With RPBE, we obtain for SnGe3 (P-3m1) (+0.8% biaxial strain in the (0001) plane) an E_strained − E_unstrained of 1.183 meV atom⁻¹ and a mean in-plane stress σ∥ (positive = tensile) of 0.893 GPa.

Calculations on potassium germanium iodide (R3m) with MS2 (remark: doubtful: it includes the strain energy of another functional's geometry) yield a formation energy from the elements of -0.9 eV per atom.

With DFT-PBEsol, we obtain for As₃GaN₄ (P3m1) (remark: doubtful: the gap is so narrow that the bands may be crossed or inverted) a calculated band gap of 0.1 eV.

Calculations on a two-dimensional (2D) nanosheet of BiSb₅Te₉ (uniaxial strain εxx = +2%, x ∥ shortest lattice vector) with WC yield an average electron effective mass of 0.10 m0.

With DFT-r2SCAN, we obtain for Na₃ScAs₂ (Cmmm) a formation energy from the elements of -0.6 eV per atom.

With DFT-HSE06, we obtain for Sn₃HfO₈ (Cmmm) a calculated minimum direct band gap of 3.251 eV.

With r2SCAN+rVV10, we obtain for ordered W₀.₅Mo₀.₅Te₂ (P6̄m2) a min. optical phonon freq. at Γ (imag. as negative) of 22.39 cm⁻¹.

Calculations on O3-NaScO₂ with MACE-MPA-0 (machine-learned potential) (remark: without LO-TO splitting) yield a highest phonon wavenumber at q = 0 (without LO–TO splitting) of 508 cm⁻¹.

With SevenNet-0 (machine-learned potential), we obtain for YLuSi₂O₇ (C2) a G_Hill of 59.73 GPa, a Hill-averaged Young's modulus of 157.1 GPa, a polycrystalline Poisson's ratio ν (Hill average) of 0.315, an isotropic aggregate VP of 6.655 km/s, a transverse elastic wave velocity in the polycrystal of 3.457 km/s and a θD from the mean sound velocity of 489.3 K.

With PET-MAD-S 1.6 (machine-learned potential), we obtain for Zn2SeTe (R3m) (-2% biaxial strain in the (0001) plane) (remark: without LO-TO splitting) a highest phonon wavenumber at q = 0 (without LO–TO splitting) of 213 cm⁻¹.

Calculations on HfTiN (Pmn2₁) with DFT-PBEsol yield an a of 3.119 Å, a cell length b of 5.140 Å, a unit cell dimension c of 5.072 Å, a volumetric mass density of 9.818 g/cm³ and a mean nearest-neighbour distance of 2.123 Å.

Calculations on PdNi₃Ge₂Si₂ (Pm) (+2% isotropic strain within the (001) plane) with DFT-PBE yield a mean atomic volume of 14 A^3/atom.

With PET-OMAD-S (machine-learned potential), we obtain for ordered Bi₂Se₁.₅Te₁.₅ (C2/m) (remark: doubtful: it includes the strain energy of another functional's geometry) a formation energy from the elements of -0.3 eV per atom.

With PET-OMat-S (machine-learned potential), we obtain for ordered Ga₀.₇₅Al₀.₂₅N (Cm) a mean atomic volume of 11 A^3/atom.

Calculations on GeTaCSn (P3m1) (12 GPa) with DFT-PBEsol yield a mean atomic volume of 17 A^3/atom.

Calculations on Rb₂AgSb (Cmcm) with HSE06@PBE yield a calculated minimum direct band gap of 1.855 eV.